DFT results

PbSi5 in Fmm2, orthorhombic, P = 1 GPa | r2SCAN | longest distance from Pb to its first shell of neighbours 2.680 Å | change in volume -1.366 %
Pb3O4 (lead(II,IV) oxide) in Pbam, orthorhombic, (001) in-plane biaxial strain of +0.5% | HSE06 | longest distance from Pb to its first shell of neighbours 3.226 Å | strain normal to the (001) plane -0.136 %